Q: What does r2SCAN on HSE06 geometries give for the magnesium-fluorine pair (Mg_Al–F_O) in theta-Al₂O₃ (charge -1, spin 1/2, on the O site with 3 Al at a mean 1.83 Å and the Al site with 6 O at a mean 1.93 Å, about C1 symmetry, nucleus: F with 2 Al at 1.85 to 1.89 Å and 1 Mg at 2.14 Å, part of the defect, 1.89 Å from the atom with the most spin) (remark: this charge is never the stable one; in a test radical the isotropic part was over 25% off the all-electron value)?
A: The isotropic ¹⁹F hyperfine coupling constant is 1092 MHz and the anisotropic hf coupling A_aniso of ¹⁹F (A∥ = A_iso + 2A_aniso) is 52.9 MHz.

Q: What does ωB97M-V/SMD//B3LYP-D4 with no outer waters give for the aqueous conversion of [Fe(C2O4)(OH)(H2O)3]⁻ (octahedral, quintet, ligand bound by 2 carboxyl O) to [Fe(C2O4)(OH)(H2O)]⁻ (tetrahedral, quintet, ligand bound by 2 carboxyl O) (balanced by liquid water; ligand, in any protonation state: oxalate) (remark: not checked against measurements)?
A: The standard Gibbs energy change at 25 °C is 11.3 kJ/mol.

Task: estimate the transition-state theory with Eckart tunneling on ωB97M-V//ωB97X-D3(BJ) result for the ligand-exchange reaction SiH(N(CH₃)₂)3 + Zn(C₂H₅)₂ → Si(CH₂CH₃)(N(CH₃)₂)3 + ZnH(C₂H₅) in the gas phase (remark: not checked against measurements).
Answer: log10 of the high-pressure-limit rate constant (cm³ molecule⁻¹ s⁻¹) at 100 °C -31.4, log10 of the high-pressure-limit rate constant (cm³ molecule⁻¹ s⁻¹) at 200 °C -28.4, log10 of the high-pressure-limit rate constant (cm³ molecule⁻¹ s⁻¹) at 300 °C -26.4 and log10 of the high-pressure-limit rate constant (cm³ molecule⁻¹ s⁻¹) at 400 °C -25.0

Q: What does r2SCAN+rVV10 + transition-state theory with a kT/h prefactor give for a regular Al-O bond in the near-interface region of Al₂SiO₅ on the (0001) surface of GaN (1.1 Å into the amorphous Al2SiO5 from interface 2, the N face, (000-1), of GaN against Al2SiO5, total charge 0, reaction: Al-O + H2 → Al-H + H-O) (remark: one path at one site in one model; the bonds that change differ from those named; the products have a lower arrangement; not checked against measurements)?
A: The decadic logarithm of the ZPVE-corrected rate constant of the reverse reaction in s⁻¹ at 125 °C is 4.8 and the decadic logarithm of the ZPVE-corrected rate constant of the reverse reaction in s⁻¹ at 400 °C is 8.4.

Q: What does hybrid DFT (HSE06) give for Pt on Ti's site in rutile TiO2 (space group P42/mnm) (charge +2, spin 1, about C1 symmetry, nucleus: O with 3 Ti at 1.96 to 1.97 Å, 2.76 Å from the atom with the most spin, mean of 3 alike)?
A: The Np↑ − Np↓ in the atom's PAW sphere is 0.021 electrons.

Q: What does transition-state theory with Eckart tunneling on ωB97M-V//ωB97X-D3(BJ) give for the protonolysis reaction Al(C₂H₅)₃ + CH₃C(O)OH → Al(CH₃C(O)O)(C₂H₅)₂ + C₂H₆ in the gas phase (remark: this method missed its lab check on rates; in ωB97M-V at 300 °C it's limited by collisions, so only an upper bound; overstated, as the saddle lies below the reactants)?
A: The log10 of the high-pressure-limit rate constant (cm³ molecule⁻¹ s⁻¹) at 100 °C is -9.5, the log10 of the high-pressure-limit rate constant (cm³ molecule⁻¹ s⁻¹) at 200 °C is -9.4, the log10 of the high-pressure-limit rate constant (cm³ molecule⁻¹ s⁻¹) at 300 °C is -9.4 and the log10 of the high-pressure-limit rate constant (cm³ molecule⁻¹ s⁻¹) at 400 °C is -9.5.

Task: estimate the harmonic transition-state theory on optB88-vdW//rev-vdW-DF2 result for Ti–ring bond cleavage in Ti(cyclo[CCHCHCHCH])Cl₃* yielding TiCl₃* and cyclo[CCHCHCHCH]* on an Si/Ti-terminated Ti₅Si₃(0001) slab (remark: the same calculation in rev-vdW-DF2 missed its lab check on barriers; the program warned about an electronic state).
Answer: log10 of the reverse rate constant in s⁻¹ at 300 °C, per site at unit coverages 5.2

Q: What does rev-vdW-DF2//r2SCAN+rVV10 give for the etch step (*Si)SiF3 + F(g) → *Si• + SiF4(g) (F• breaking the last Si-Si back bond) on Si(111) with one H bonded to every outermost Si atom (simulation cell with a 1.15 nm² cross-section parallel to the surface) (remark: r2SCAN+rVV10 missed its lab check on barriers; its electronic state is in doubt; no saddle was found; semilocal DFT tends to lower or remove radicals' barriers)?
A: The Ea,overall (largest rise from any state to a later one, incl. desorption) is 0.20 eV.

Task: estimate the harmonic transition-state theory on r2SCAN+rVV10//rev-vdW-DF2 result for the reaction Ni(EtCp)* → Ni* + (EtCp)* on Al-terminated Ni2Al3(10-11) (remark: the same calculation in rev-vdW-DF2 missed its lab check on barriers; the surface itself rearranges; DFT didn't follow the whole path).
Answer: log10 of the forward rate coefficient in s⁻¹ at 200 °C -10.1, log10 of the forward rate coefficient in s⁻¹ at 300 °C -6.2 and log10 of the forward rate coefficient in s⁻¹ at 400 °C -3.4

Q: What does DFT-PBEsol give for PtCoO2 (space group R-3m) (delafossite structure, in tension along [10-10], other stresses relaxed) (remark: not checked against measurements)?
A: The critical engineering strain εc at peak tensile stress is 17.5 %.

Q: What does PBEsol on r2SCAN geometries give for an extra Ga atom in amorphous Ru37Ta37N26 (relaxed from the largest voids, mean over sites) (remark: the same calculation in r2SCAN missed its lab check; a learned potential made the glass; other atoms move most in some hops; single hops understate the barrier to diffusion)?
A: The minimum single-hop barrier is 1.32 eV and the saddle-point solution energy of the lowest-barrier hop vs. bulk Ga is 1.84 eV.

Task: estimate the RPBE//rev-vdW-DF2 result for the reaction Al(N(CH3)2)2(Me-amd)* → Al(N(CH3)2)2* + Me-amd* on Al/Cu-terminated η2-CuAl(001) (axes b < c < a) (Me-amd: N,N'-dimethylacetamidinate) (remark: this method puts whole depositions too far uphill).
Answer: reaction energy for separately adsorbed reactants and products -0.73 eV